Computed values

When MnPtZn$_2$ in Pmmn, No. 59 is calculated with r2SCAN, the n(Mn 3d) per atom summed over filled states is 5.7, the centroid of the occupied Mn 3d PDOS (E$_F$ = 0) is -3.30 eV, the n(Pt 5d) per atom summed over filled states is 9.3, the centroid of the occupied Pt 5d PDOS (E$_F$ = 0) is -3.80 eV, the n(Zn 3d) per atom summed over filled states is 10 and the centroid of the occupied Zn 3d PDOS (E$_F$ = 0) is -7.70 eV.
We ran r2SCAN+U on Mn$_3$O$_{16}$P$_4$Sb in Cm, No. 8 and found that its n(Mn 3d) per atom summed over filled states is 5.0, its normalized first moment of the occupied Mn 3d projected density of states about the VBM is -3.98 eV, its n(Sb 5s) per atom summed over filled states is 1.3, its normalized first moment of the occupied Sb 5s projected density of states about the VBM is -8.15 eV, its n(Sb 5p) per atom summed over filled states is 1.2 and its normalized first moment of the occupied Sb 5p projected density of states about the VBM is -7.24 eV.
We ran r2SCAN+rVV10 on C$_{13}$H$_{20}$BrNO$_4$ in P$\bar{1}$, No. 2 and found that its n(C 2p) per atom summed over filled states is 2.8, its normalized first moment of the occupied C 2p projected density of states about the VBM is -4.56 eV, its n(H 1s) per atom summed over filled states is 0.7, its normalized first moment of the occupied H 1s projected density of states about the VBM is -5.12 eV, its n(O 2p) per atom summed over filled states is 4.6 and its normalized first moment of the occupied O 2p projected density of states about the VBM is -3.18 eV.
We ran r2SCAN on AgIn$_4$Pd$_3$Sr$_2$ in P$\bar{4}$m2, No. 115 and found that its n(In 5p) per atom summed over filled states is 2.3 and its centroid of the occupied In 5p PDOS (E$_F$ = 0) is -2.37 eV.